Computed values

formula	space group	case	method	remark	computed band gap Eg [eV]	observed
Al3Co2Mn	Cmmm	-	PBEsol+SOC	not the ground state	0.00	-
HfSc2In	P4/mmm	-	PBEsol	-	0.00	-
In2CoSc3	P4/mmm	under biaxial strain of +2.4% in the (110) plane, other dimensions fixed	PBEsol	-	0.00	-
BiY2O2	I4/mmm	+1.5% [100] uniaxial strain	HSE06	-	0.00	unstrained BiY2O2 (I4/mmm): band gap 0 eV (a metal, no gap)
Hf2AlSi2	Immm	-	HSE03	-	0.00	-
HgNa2F5	P4/mmm	-	HSE06	-	0.00	-
Ga2ZnS4	C2/m	-	HSE06	-	1.84	-
Sc2Te3	P-3m1	-	HSE06+D3(BJ)	-	1.07	-
rhombohedral S	R-3	at 2 GPa	HISS	-	3.57	S (native sulfur, Fddd) at ambient pressure: band gap 2.6 eV (approximate)
KFrBr2	R-3m	-	HSE06	-	5.09	-
SnCdPbS3	P3m1	-	PBEsol	-	0.34	-
ordered Ge0.5Si0.5C	R3m	+0.5% [0001] uniaxial strain	r2SCAN	-	0.56	-